Computed values

When the elementary step N(CH<sub>3</sub>)<sub>2</sub>* + * → CH<sub>3</sub>NCH<sub>2</sub>* + H* on NiAl(100) with Al termination is calculated with r2SCAN+rVV10//rev-vdW-DF2 (remark: not checked against measurements), the reaction energy (each species adsorbed separately) is -0.53 eV. When the reaction Si2H5* → SiH2* + SiH3* (decomposition of an adsorbed fragment; the group's SiH3 moves to a surface Si atom that is three or more bonds from its site, and its Si atom bonds to a surface Si atom that is two bonds from its site) at the two atoms of one dimer (Si-Si2H5 and Si-H) on otherwise clean Si(001)-2×1 (2.36 nm² cell) is calculated with HSE06-D3(BJ)//r2SCAN+rVV10 (remark: not checked against measurements; a state with two lone dangling bonds may have a lower, spin-polarized form; other bonds change too; the reference surface relaxed to a lower form), the reaction energy is -0.55 eV. We ran r2SCAN+rVV10//rev-vdW-DF2 on the elementary step SiH<sub>2</sub>Cl<sub>2</sub>* → SiHCl<sub>2</sub>* + H* on the Si termination of TaSi<sub>2</sub>(10-12) at 6.5 nm⁻² I precoverage (in-plane cell area 1.53 nm²) (remark: not checked against measurements; the surface itself rearranges; an adsorbed state may be short-lived; it may split as it lands; the layer rearranges into a higher form than its reference, and a lower one may exist; the search may have missed a lower arrangement of the layer) and found that its reaction energy (each species adsorbed separately) is 0.75 eV. When the reaction NH2* → NH* + H* on Sc/Si-terminated ScSi(010) (axes c < a < b) is calculated with RPBE//rev-vdW-DF2 (remark: not checked against measurements), the reaction energy (each species adsorbed separately) is 0.70 eV.